Calculated properties

Crystal	Case	Method	Remark	²H C_Q [MHz]	Quadrupolar asymmetry parameter ηQ
amorphous In-Ga-Zn oxide (In:Ga:Zn = 1:1:4)	H atom (neighbours Ga at 1.61 Å (which has 3 O), Ga at 1.89 Å (4 O); nearest O at 2.35 and 2.60 Å) at an O vacancy holding one H (charge +1; as H on metal; the missing O was bonded to 2 Ga and 2 Zn; nearest metals Ga at 1.8 Å, Ga at 1.9 Å, Zn at 2.5 Å, Zn at 2.7 Å and Zn at 3.3 Å)	LAK on r2SCAN geometries	such values missed their lab check, which had only other elements; a learned potential made the glass; includes a lasting rearrangement of the glass	0.082	0.14
amorphous 10:1:1 indium-gallium-zinc oxide	H atom (neighbours In at 1.84 Å (which has 5 O), In at 2.24 Å (4 O); nearest O at 2.68 and 2.77 Å) at an O vacancy holding one H (charge -1; as H on metal; the missing O was bonded to 3 In; nearest metals In at 1.8 Å, In at 2.2 Å, In at 2.2 Å, In at 2.9 Å and In at 3.6 Å)	LAK on r2SCAN geometries	such values missed their lab check, which had only other elements; a learned potential made the glass; it may ionize in a larger cell; metals trap two of the electrons, and in HSE06 such forms are almost never as stable as charge +1	0.040	0.50